Computed values

Formula & Symmetry & Method & Result \\
\hline
orthorhombic LaY5Al6 & Immm, No. 71 & r2SCAN meta-GGA & bare conduction-electron plasma energy Ep 3.43 eV; lowest principal unscreened plasma frequency 3.32 eV; first (lowest) plasmon energy 13.31 eV; localized surface plasmon resonance quality factor −ε1/ε2 at 633 nm 0.10; absorptance averaged over the solar spectrum in the opaque limit 41 %; visible light transmittance of a 10 nm film 16 % \\
AlB2-type TaB2 & - & r2SCAN meta-GGA & bare conduction-electron plasma energy Ep 9.33 eV; lowest principal unscreened plasma frequency 9.19 eV; localized surface plasmon resonance quality factor −ε1/ε2 at 633 nm 0.86; absorptance averaged over the solar spectrum in the opaque limit 22 %; visible light transmittance of a 10 nm film 22 %; average interband dielectric loss factor ε″ over the 800–2500 nm band 23 \\